First-principles data

Cr2Rh6Ir (C2/m) / r2SCAN / nearest neighbours (Cr–Rh) 2.62 Å / nearest neighbours (Cr–Ir) 2.65 Å / nearest neighbours (Rh–Rh) 2.65 Å
F₄HgYb (P4/mmm, #123) / r2SCAN / nearest neighbours (Yb–F) 2.30 Å / nearest neighbours (Hg–F) 2.58 Å